First-principles data

r2SCAN+D3(BJ)+SOC run on Pt4Pd3Al (I4/mmm) finished: DOS within ~0.4 eV of E_F = 0.899 states/eV per atom
GGA-PBEsol run on Sr₃HfAl₂O₉ (P3̄m1), neutral vacancy on the O sublattice (next to 1 Al and 1 Hf), simulation box of 45 atoms (remark: doubtful: the cell isn't fully relaxed) finished: DOS within ~0.4 eV of E_F = 0.463 states/eV per atom